{"formula": "Ga-substituted AlN in the layered hexagonal phase, kept flat, with Ga at 33.3% cation-site occupancy", "case": "zero stress, one Al32Ga16N48 special quasirandom structure (SQS)", "xc": "HSE06 on r2SCAN+rVV10 geometries", "remark": "this method missed its lab check", "calculated electronic band gap (counting any defect levels) [eV]": 3.94}